Simulation summary

Formula & Symmetry & System & Functional & Remark & Result \\
\hline
TaMoRuCoRh₄ & Amm2 & - & GGA-PBEsol & - & near-Fermi-level density of states (DOS, window half-width ≈ 0.4 eV) 0.741 states/eV per atom; ΔE_mix vs. Amm2 TaMoRuCo₅ and Amm2 TaMoRuRh₅ 17.79 meV per atom \\
Y₃Ir₂NiAl₃ & P-62m & (10-10) face, film 17.9 angstroms in thickness & GGA-PBEsol & - & surface energy 1.72 J/m^2 \\
chromium gallium carbide MAX phase & - & Y_{Cr} defect, sublattice concentration 1/16 & r²SCAN+rVV10 & - & near-Fermi-level density of states (DOS, window half-width ≈ 0.4 eV) 0.627 states/eV per atom; spin polarisation in the vicinity of the Fermi level 47.76 %; M_tot per cell 28.16 Bohr magnetons; largest single-site spin moment (m_max) 2.142 Bohr magnetons \\
Ca₃Zn₄ & Immm & (010) face, film 11.1 angstroms in thickness & HSE & doubtful: it includes the strain energy of another functional's geometry & surface energy 0.78 J/m^2 \\
Cd₂TeSe & P-4m2 & - & BLYP & - & calculated electronic band gap 0.26 eV \\
Pt₃Ag & R-3m & (11-20) face, film 4.1 angstroms in thickness & HSE & - & calculated electronic band gap 0.00 eV \\
Mn₃Cr₂Fe₃Co₃Si₅ & R3m & - & r²SCAN & doubtful & atomic volume 11.1 Å³/atom \\
TiTaCu & P4/nmm & neutral V_{Ti} defect, 24-site supercell, all Δμ = 0 relative to the elemental phases & vdW-DF2 & doubtful: it includes the strain energy of another functional's geometry & formation enthalpy 1.79 eV \\
Hf3Co2Au3 & P-62m & (10-10) surface, 6.0 Å film & vdW-DF-C09 & - & near-Fermi-level density of states (DOS, window half-width ≈ 0.2 eV) 0.674 states/eV per atom \\
CdGa₄Bi₄S & R3m & (010) face, film 8.9 angstroms in thickness & HSE & - & EA 3.62 eV \\
Ta₃V₇Ge₆ & P-62m & C_{Ge} defect (next to 2 Ge, 2 Ta and 7 V), sublattice concentration 1/12 & vdW-DF2 & doubtful: it includes the strain energy of another functional's geometry & energy of substitution 1.07 eV \\
CsRbZn₂P₂ & P-3m1 & (11-20) face, film 8.1 angstroms in thickness & PET-OMAD-S (machine-learned potential) & - & surface energy 0.42 J/m^2 \\
Sc₂Al₃N₅ & Imm2 & neutral V_{Al} defect (site 1 of 2), supercell size: 50 atoms & r²SCAN & - & mean radial shift ⟨Δr⟩ of the defect's first neighbours (negative if inward) 0.255 Å; maximum host-atom displacement Δr_max 0.315 Å \\
Ta3W5 & Im-3m & neutral W vacancy (next to 6 Ta and 2 W), 32-atom cell & r²SCAN & - & mean radial shift ⟨Δr⟩ of the defect's first neighbours (negative if inward) -0.061 Å; maximum host-atom displacement Δr_max 0.073 Å \\
YPtZnAl₂ & I4mm & neutral Hᵢ defect, supercell size: 25 atoms & HSE & - & near-Fermi-level density of states (DOS, window half-width ≈ 0.4 eV) 0.388 states/eV per atom \\
AuCu₃Al₂ & I4₁/amd & - & r²SCAN & - & formation energy per atom -0.24 eV per atom \\
Mn₄Co₈Sn₃Pb & Pm-3m & - & r²SCAN+rVV10 & - & near-Fermi-level density of states (DOS, window half-width ≈ 0.4 eV) 0.569 states/eV per atom; spin polarisation in the vicinity of the Fermi level -3.11 %; largest single-site spin moment (m_max) 3.486 Bohr magnetons; ΔE_mix vs. Fm-3m MnCo₂Sn and Fm-3m MnCo₂Pb 1.372 meV per atom \\
LiO₂Cl & P4₂/ncm & - & HSE06+D3 & - & calculated minimum direct band gap 4.531 eV \\
Nb₂Mo₃S₇Se₃ & Cm & - & rVV10 & - & near-Fermi-level density of states (DOS, window half-width ≈ 0.4 eV) 0.302 states/eV per atom \\
BaCrO4 & Cmcm & (001) surface, 11.9 Å film & HSE & - & average distance from each atom to its closest neighbor 1.802 Å; slab thickness between the outermost nuclei 10.53 Å; shortest nearest-neighbor distance 1.609 Å \\
CoNiCu₂ & P3m1 & Ga_{Ni} defect (next to 3 Co, 3 Cu and 6 Ni), 12.5% Ga doping & GGA-PBEsol & - & near-Fermi-level density of states (DOS, window half-width ≈ 0.4 eV) 0.747 states/eV per atom; spin polarisation in the vicinity of the Fermi level -23.62 %; M_tot per cell 13.07 Bohr magnetons; largest single-site spin moment (m_max) 1.652 Bohr magnetons \\
CdSiPAs & Cc & (010) face, film 8.1 angstroms in thickness & HISS & - & calculated minimum direct band gap 1.726 eV \\
Cu₃AgMo₂Te₈ & F222 & - & r²SCAN+rVV10 & - & volumetric mass density 6.149 g/cm³; average distance from each atom to its closest neighbor 2.573 Å; lattice parameter a 11.50 Å; b-axis lattice constant 11.81 Å; lattice parameter c 12.03 Å; mean Cu–neighbor distance (6 nearest neighbors) 2.672 Å \\
Ta₂Al₃ & Fdd2 & (100) face, film 9.1 angstroms in thickness & HSE & doubtful: it includes the strain energy of another functional's geometry & surface energy 1.71 J/m^2 \\